Computed values

According to r2SCAN+rVV10 with HSE06 band edges, the orthorhombic GeS(100)/cubic MgS(100) heterojunction has a valence-band edge of GeS above that of MgS of 1.08 eV and a conduction-band edge of GeS above that of MgS of -1.07 eV.

According to r2SCAN+rVV10 with HSE06 band edges, CaF2(110) (fluorite structure) covered by La(001) has an n-type Schottky barrier of 2.03 eV.